Compound	Space group	Method	Result
Cu9Au2Pd	P-3m1, #164	HSE06	electronic density of states near the Fermi level (within about 0.4 eV) 0.200 states/eV per atom
Pd8Pt2NbTa	C2/m, #12	r2SCAN+rVV10	electronic density of states near the Fermi level (within about 0.4 eV) 0.599 states/eV per atom; E_mix (ref. NbPtPd4 and TaPtPd4, both Cmmm) 0.068 meV per atom